Simulation summary

Pd7Co [Fm-3m, no. 225]
functional: r²SCAN
reflectance (λ = 450 nm): 64 %
reflectance (λ = 550 nm): 67 %
reflectance (λ = 633 nm): 71 %
reflectance (λ = 650 nm): 71 %

AlBaF6 [R-3m, no. 166]
functional: r²SCAN
reflectance (λ = 450 nm): 3 %
reflectance (λ = 633 nm): 2 %
reflectance (λ = 650 nm): 3 %